Co substituting for Ti ($\mathrm{Co_{Ti}}$) in rutile TiO$_{2}$ in P4$_{2}$/mnm, no. 136 (charge 0, spin 1/2, about C1 symmetry, nucleus: O with 3 Ti at 1.94 to 1.96 Å, 4.05 Å from the atom with the most spin) was studied in HSE06 (remark: a lower, rearranged state exists), where its principal ¹⁷O hyperfine value (smallest in size) equals 0.16 MHz, its principal ¹⁷O hyperfine value (middle in size) equals 0.16 MHz, its principal ¹⁷O hyperfine value (largest in size) equals -1.64 MHz and its core-polarization part of the isotropic ¹⁷O hyperfine coupling equals 0.38 MHz.

Within ωB97M-V/SMD//B3LYP-D4, the reaction of the OH⁻ anion with Zr(OH)$_{3}$–OZr(OH)$_{3}$ (model compound for ZrO$_{2}$) that cleaves the Zr–O linkage in water (etchant 1 mol dm⁻³, 1 additional explicit solvent water, hydrolytic cleavage) (remark: this method missed its lab check; the metal has fewer neighbors than in many solids, so may react far more easily than its film; the metal may hold too few waters; with so few waters the barrier may be far off; ωB97M-V's barriers on metals are below measured ones; forms with a further bridge, which can be much lower, were left out) is found to have a gas-phase electronic part of the Gibbs energy barrier at 25 °C of 35.7 kJ/mol, a continuum solvation part of the Gibbs energy barrier at 25 °C of 11.9 kJ/mol, a zero-point part of the Gibbs energy barrier at 25 °C of 3.0 kJ/mol, a thermal enthalpy part of the Gibbs energy barrier at 25 °C of -5.3 kJ/mol and an entropic (-TΔS) part of the Gibbs energy barrier at 25 °C of 11.2 kJ/mol.

The etch step (*Ge)(*Si)GeCl2 + Cl(g) → (*Si)GeCl3 + *Ge• (Cl• breaking the Ge-Ge back bond; once the site has reacted with 1 Cl2) on Si$_{0.5}$Ge$_{0.5}$(100)-2×1 capped with one Cl per dimer atom (at a site where one Ge atom starts bonded to Cl at 2.18, Cl at 2.27, Si at 2.44, Ge at 2.53 Å, 1.22 nm² cell) was studied in rev-vdW-DF2//r2SCAN+rVV10 (remark: not checked against measurements; includes the strain of a crowded layer; one random arrangement of the alloy; without the halogen atom's spin-orbit coupling), where its adsorption energy before reaction (negative if bound) equals -0.54 eV and its reaction energy (from the separated reactants to the product) equals -1.94 eV.

a short-circuited Ru(0001)/ZrO$_{2}$(111)/Ru(0001) capacitor with a polar Pca2_1 film (6 cation planes thick, hcp Ru strained to fit the film, abrupt single-domain model, polarization counted from cubic fluorite, with 1/2 O removed for each outermost cation at its top interface, polarized toward the top interface, planes counted from the interface that the polarization points away from) was studied in r2SCAN+rVV10 (remark: not checked against measurements), where its out-of-plane polar cation-anion offset in cation plane 1 equals 0.14 Å, its out-of-plane polar cation-anion offset in cation plane 2 equals 0.17 Å, its out-of-plane polar cation-anion offset in cation plane 3 equals 0.16 Å, its out-of-plane polar cation-anion offset in cation plane 4 equals 0.16 Å and its out-of-plane polar cation-anion offset in cation plane 5 equals 0.16 Å.

an O vacancy with added H and F near the interface of monoclinic HfO2(001) on amorphous SiO2 (distance to interface 1 = 0.7 Å, in m-HfO$_{2}$) was studied in TASK (remark: one site in one model; shallow levels aren't counted), where its stable charge with the Fermi level at the VBM of monoclinic HfO2 equals 2 e and its stable charge with the Fermi level at the CBM of monoclinic HfO2 equals 0.00 e.

Within rev-vdW-DF2, the band of the O-H stretch of hydrogen-bonded OH bonded to two Al (the lower in wavenumber of 2 such; one mode per cell) at the reacting site before the step O-SiMe3* + AlMe3 → O-AlMe2* + SiMe4 (earlier: SiMe3(NMe2) binds at O-H and loses NMe2 as HNMe2) on hydroxylated α-Al$_{2}$O$_{3}$(0001) with a bridging OH density of 15.3 nm⁻² (cell covering 1.4 square nanometres) (remark: not checked against measurements) is found to have an infrared intensity (per cell, field normal to the surface) of 0.1 km/mol.

Within GGA-PBEsol, the band of the antisymmetric Si-N stretch of NH2 bonded to two Si (one mode per cell) at the reacting site after the step N-H* + MoF6 → N-MoF5* + HF on (0001) surface of β-Si$_{3}$N$_{4}$ bearing 6.0 NH$_{2}$ and 6.0 NH per square nanometer (cell covering 1.5 square nanometres) (remark: other bonds also changed, which the equation doesn't show; the product may have lower forms) is found to have a mean length of the stretching bonds of 1.821 Å.

The band of the rock of CH3 bonded to N (mixed with the antisymmetric N-C stretch of CH3 bonded to N; the 3rd highest in wavenumber of 4 such; one mode per cell) at the reacting site after the step Ta(NMe2)5 → Ta(NMe2)4* + NMe2* on bare Ru(0001) (1.0 nm² cell) was studied in rev-vdW-DF2 (remark: such values missed their lab check in r2SCAN+rVV10; the product may have lower forms), where its harmonic wavenumber equals 1007 cm-1.

Within r2SCAN+rVV10, the reaction Si-C + HCl → Si-Cl + H-C of one molecule with one Si-C bond in H-containing amorphous SiOCN (11 at.% H, simulated as Si$_{40}$O$_{40}$N$_{18}$C$_{10}$H$_{14}$) (at one 1.98 Å bond picked for a low product, with the attacked Si bonded to 2 O, 1 N and 1 C, and the leaving C to 2 H and 2 Si at angles of 97°, 109° and 140° to the bond, before the molecule comes) (remark: the glass is a bond-switching model) is found to have a Bader charge of the attacked Si of 3.04 e and a Bader charge of the leaving C of -1.33 e.

A Zn atom (bonded to 4 O; 3.61 Å from the defect) at an O vacancy holding one H (charge +1; as H on metal; the missing O was bonded to 2 In and 2 Zn; nearest metals Zn at 2.0 Å, In at 2.3 Å, In at 2.3 Å, Zn at 3.0 Å and Zn at 3.1 Å) in non-crystalline In–Ga–Zn oxide with [In]:[Ga]:[Zn] = 2:1:3 was studied in r²SCAN (remark: not checked against measurements; a learned potential made the glass; without the cell's charged background, about 0.2 eV higher per unit of positive charge; with the core hole its sign may differ), where its initial-state Zn 1s binding-energy shift (relative to its element's mean in the defect-free film) equals 0.12 eV and its initial-state Zn 1s binding-energy shift (relative to the same atom without the defect) equals 0.20 eV.

Within r²SCAN, Mg on Ga's site next to Si on Ga's site in beta-Ga2O3 in C2/m (in its lowest form at each charge) (remark: not checked against measurements) is found to have a relaxation volume (charge 0) of -1.9 Å³, a slope of the formation energy with tensile biaxial strain in the (001) plane (charge 0) of 12 meV/% and a slope of the formation energy with tensile strain under uniaxial stress along [100] (charge 0) of -9 meV/%.

Within HSE06, In_Hf near the a-HfO$_{2}$/a-InGaZnO$_{4}$ interface (d = 1.5 Å from interface 1 (a-HfO$_{2}$ side), 6-coordinated by O, E$_{F}$ = E$_{V}$ of a-InGaZnO$_{4}$, reservoirs tetragonal In and hcp Hf) (remark: one site in one model; includes a wider rearrangement of the stack; not converged with the cell's size; a hybrid's energy for a metal is a doubtful reference; not checked against measurements) is found to have a formation energy (charge +1) of 5.61 eV.

an In vacancy near the interface of HfO2 on In-terminated InAs(001) (1.0 Å into the InAs from interface 2, the lower cation-terminated (001) face of InAs against HfO2, at a site bonded to 2 As + 2 O) was studied in HSE06 (remark: one site in one model; one charge is only metastable; the defect moves or rebonds away from this site; includes a wider rearrangement of the stack; this method missed its lab check; includes rebonding), where its mass-weighted displacement ΔQ between the charge states (-1/-3) equals 31.6 amu^½ Å.

The reaction O-H* + SiCl4 → O-SiCl3* + HCl (first ligand exchange) on hydroxylated wurtzite ZnO(10-10), with 3.0 terminal OH, 3.0 bridging OH and 3.0 H2O per nm² (1.34 nm² cell) was studied in RPBE//r2SCAN+rVV10 (remark: not checked against measurements; a surface atom is also pulled from its site), where its reaction energy (from the separated reactants to the separated products) equals 1.75 eV and its desorption energy of the gaseous product equals 0.22 eV.

Within PBEsol on HSE06 geometries, Y-site Mn in cubic yttrium oxide (charge +1, spin 3/2, on the Y site with 6 O at a mean 2.28 Å, about S6 symmetry, nucleus: Mn with 6 O at 1.99 to 2.00 Å, part of the defect and with the most spin) (remark: not checked against measurements) is found to have a quadrupole coupling eQVzz/h of ⁵⁵Mn of 7.97 MHz.

the reaction MoCp2Cl2* → MoCp2Cl* + Cl* on Mo(110) precovered with 11.4 O per nm² (1.75 nm² cell) was studied in RPBE//rev-vdW-DF2 (remark: the layer has a lower arrangement that the search missed; the barrier may be far too high, as the path may not begin at the reactant's lowest pose; the layer rearranges into a higher form than its reference, and a lower one may exist; no saddle was found on the path), where its energy of the proposed path's top above the adsorbed reactant equals 0.56 eV.